Q: What does PBEsol give for an isolated N adatom on Ru(10$\bar{1}$0)?
A: The shortest distance to an Ru atom at the most stable adsorption site is 1.90 Å, the height above the topmost atom of the clean surface at the most stable adsorption site is 0.92 Å, the Bader charge at the lowest-energy site is -0.84 e and the Hirshfeld spin moment (absolute value) of the adsorbed atom at its global-minimum adsorption site is 0.00 μ_B.